Computed values

With PBEsol, we obtain for AgCd2InSe2S2 (Fmm2, #42) a m_e* of 0.06 m0.
With GFN1-xTB (tight binding), we obtain for ordered Sn0.2Si0.8C (I-4, #82) (remark: doubtful) a m_e* of 0.44 m0.
Calculations on In2SiGeO7 (P2_1, #4) with r²SCAN yield a m_e* of 0.32 m0.
Calculations on lithium barium orthosilicate (I-42m, #121) with r²SCAN yield a m_e* of 0.51 m0.
With r²SCAN, we obtain for KNaSe (P4/nmm, #129) a m_e* of 0.27 m0.
With r²SCAN, we obtain for BaSiS3 (C2/m, #12) a m_e* of 0.74 m0.
Calculations on KGeP (P3m1, #156) with LDA (VWN) (remark: doubtful) yield a m_e* of 0.12 m0.
With PBEsol, we obtain for Rb3K3OSe2 (Fmm2, #42) a m_e* of 0.27 m0.